Computed values

Within DFT-r2SCAN, YAgO2 in I41/amd is found to have an E_f of -2.39 eV atom⁻¹.

BiCuOTe in P4/nmm was studied in DFT-r2SCAN, where its E_f equals -0.60 eV atom⁻¹.

Ba3Sc2O6 in I4/mmm was studied in DFT-r2SCAN, where its E_f equals -3.33 eV atom⁻¹.

TaS in P-6m2 was studied in vdW-DF3-opt2, where its E_f equals -0.80 eV atom⁻¹.